| Crystal | Case | Functional | Remark | Minimum log10 ratio of the uptake rate on Ru(0001) to that on Ta2O5 at 150 °C | Minimum log10 ratio of the uptake rate on Ru(0001) to that on Ta2O5 at 250 °C | Upper limit of the common logarithm of the uptake rate on Ru(0001) divided by that on Ta2O5, 150 °C | Upper limit of the common logarithm of the uptake rate on Ru(0001) divided by that on Ta2O5, 250 °C |
|---|---|---|---|---|---|---|---|
| bare Ru(0001) versus amorphous Ta2O5 with 4.7 OH per nm² | initial uptake of tricarbonyl(trimethylenemethane)ruthenium after the inhibitor bis(dimethylamino)dimethylsilane (100 Pa; a layer with a one-molecule gap in each cell wherever it stays), precursor at 10 Pa | transition-state theory on optB88-vdW//r²SCAN+rVV10 (no better than guessing on published processes) | r2SCAN+rVV10 missed its lab check on sticking probabilities; first steps on ideal surfaces, not a film's selectivity; one patch of a glass that a learned potential made; the limits are for a further step that takes 1 s or no time; the slab has a lower form; this approach missed its lab check on selectivity; uptake on Ru(0001) may be too high | 10.1 | 9.1 | 14.1 | 14.9 |